First-principles data

Formula, Symmetry, Theory, Remark, Result
Pd-Al compound Pd5Al3, "Pbam, #55", r²SCAN+rVV10//rev-vdW-DF2, counts from a falsely ferromagnetic state of an element, formation enthalpy at 298 K including harmonic vibrational contributions -0.848 eV atom⁻¹
zirconium phosphide (Zr3P), "P42/n, #86", rev-vdW-DF2, not checked against measurements, harmonic formation enthalpy at 298 K relative to solid Zr and black P -0.904 eV atom⁻¹
WOCl4 (tungsten oxytetrachloride), "I4, #79", rev-vdW-DF2, not checked against measurements; has imaginary modes, "ΔfH at 298 K (harmonic) from W(s), O2(g) at 1 bar and Cl2(g) at 1 bar -1.344 eV atom⁻¹"
Cu3Al, Pmmn, RPBE//rev-vdW-DF2, -, formation enthalpy at 298 K including harmonic vibrational contributions -0.186 eV atom⁻¹
ZnBr2, I41/acd, optB88-vdW//rev-vdW-DF2, not checked against measurements, "ΔH_f(298 K) from Zn(s) and Br2(g, 1 bar), harmonic approximation -1.140 eV atom⁻¹"
WOF4 (tungsten oxytetrafluoride), "I4, #79", r²SCAN+rVV10//rev-vdW-DF2, not checked against measurements; has imaginary modes, "ΔfH at 298 K (harmonic) from W(s), O2(g) at 1 bar and F2(g) at 1 bar -2.793 eV atom⁻¹"
MoB, I41/amd, rev-vdW-DF2, not checked against measurements, formation enthalpy at 298 K including harmonic vibrational contributions -0.517 eV atom⁻¹
Rh2B, Pnma, r²SCAN+rVV10//rev-vdW-DF2, not checked against measurements, formation enthalpy at 298 K including harmonic vibrational contributions -0.243 eV atom⁻¹
ZnI2 (zinc iodide), "I41/acd, #142", optB88-vdW//rev-vdW-DF2, not checked against measurements, "ΔH_f(298 K) from Zn(s) and I2(g, 1 bar), harmonic approximation -0.899 eV atom⁻¹"
MoF3 (molybdenum trifluoride), "R-3c, #167", RPBE//rev-vdW-DF2, not checked against measurements; has imaginary modes; open d shells are described poorly without a U, "ΔH_f(298 K) from Mo(s) and F2(g, 1 bar), harmonic approximation -2.135 eV atom⁻¹"
TaF5 (tantalum pentafluoride), "C2/m, #12", RPBE//rev-vdW-DF2, not checked against measurements; has imaginary modes, "ΔH_f(298 K) from Ta(s) and F2(g, 1 bar), harmonic approximation -3.119 eV atom⁻¹"
MoZn7, Fm-3m, RPBE//rev-vdW-DF2, not checked against measurements, formation enthalpy at 298 K including harmonic vibrational contributions -0.004 eV atom⁻¹
VF3 (vanadium(III) fluoride), "R-3c, #167", optB88-vdW//rev-vdW-DF2, not checked against measurements; open d shells are described poorly without a U, "ΔH_f(298 K) from V(s) and F2(g, 1 bar), harmonic approximation -3.056 eV atom⁻¹"
C15 HfZn2, "Fd-3m, #227", optB88-vdW//rev-vdW-DF2, not checked against measurements, formation enthalpy at 298 K including harmonic vibrational contributions -0.199 eV atom⁻¹
A15 triniobium aluminide, -, RPBE//rev-vdW-DF2, -, formation enthalpy at 298 K including harmonic vibrational contributions -0.188 eV atom⁻¹
VP4 (vanadium tetraphosphide), "C2/c, #15", optB88-vdW//rev-vdW-DF2, not checked against measurements, harmonic formation enthalpy at 298 K relative to solid V and black P -0.363 eV atom⁻¹
γ-Nb4N3, I4/mmm, optB88-vdW//rev-vdW-DF2, not checked against measurements, "ΔH_f(298 K) from Nb(s) and N2(g, 1 bar), harmonic approximation -1.138 eV atom⁻¹"
β-MoB2, R-3m, optB88-vdW//rev-vdW-DF2, not checked against measurements, formation enthalpy at 298 K including harmonic vibrational contributions -0.414 eV atom⁻¹
Cu-Al compound Cu2Al3, "P-3m1, #164", r²SCAN+rVV10//rev-vdW-DF2, -, formation enthalpy at 298 K including harmonic vibrational contributions -0.186 eV atom⁻¹
vanadium oxide (VO3), "C2/m, #12", rev-vdW-DF2, not checked against measurements; has imaginary modes; open d shells are described poorly without a U, "ΔH_f(298 K) from V(s) and O2(g, 1 bar), harmonic approximation -2.050 eV atom⁻¹"
Nb3Si2, P4/mbm, rev-vdW-DF2, -, formation enthalpy at 298 K including harmonic vibrational contributions -0.624 eV atom⁻¹
3C-SiC, F-43m, r²SCAN+rVV10//rev-vdW-DF2, not checked against measurements, formation enthalpy at 298 K including harmonic vibrational contributions -0.331 eV atom⁻¹
NbP (niobium phosphide), "I41md, #109", rev-vdW-DF2, not checked against measurements, harmonic formation enthalpy at 298 K relative to solid Nb and black P -1.039 eV atom⁻¹
cuprite (cuprous oxide), -, rev-vdW-DF2, not checked against measurements, "ΔH_f(298 K) from Cu(s) and O2(g, 1 bar), harmonic approximation -0.462 eV atom⁻¹"
Ni2Si (dinickel silicide), "Pnma, #62", RPBE//rev-vdW-DF2, -, formation enthalpy at 298 K including harmonic vibrational contributions -0.519 eV atom⁻¹
hexagonal Laves phase zirconium dialuminide, -, RPBE//rev-vdW-DF2, -, formation enthalpy at 298 K including harmonic vibrational contributions -0.531 eV atom⁻¹
Ni-Al compound Ni5Al3, "Cmmm, #65", r²SCAN+rVV10//rev-vdW-DF2, -, formation enthalpy at 298 K including harmonic vibrational contributions -0.549 eV atom⁻¹
niobium boride (Nb2B3), "Cmcm, #63", RPBE//rev-vdW-DF2, not checked against measurements, formation enthalpy at 298 K including harmonic vibrational contributions -0.783 eV atom⁻¹
Sc2C (discandium carbide), "P-3m1, #164", RPBE//rev-vdW-DF2, not checked against measurements, formation enthalpy at 298 K including harmonic vibrational contributions -0.451 eV atom⁻¹
tolbachite (copper(II) chloride), "C2/m, #12", r²SCAN+rVV10//rev-vdW-DF2, not checked against measurements; open d shells are described poorly without a U, "ΔH_f(298 K) from Cu(s) and Cl2(g, 1 bar), harmonic approximation -0.798 eV atom⁻¹"
ruthenium boride (Ru2B3), "P63/mmc, #194", r²SCAN+rVV10//rev-vdW-DF2, not checked against measurements, formation enthalpy at 298 K including harmonic vibrational contributions -0.368 eV atom⁻¹
MoBr4, C2/m, RPBE//rev-vdW-DF2, not checked against measurements; open d shells are described poorly without a U, "ΔH_f(298 K) from Mo(s) and Br2(g, 1 bar), harmonic approximation -0.444 eV atom⁻¹"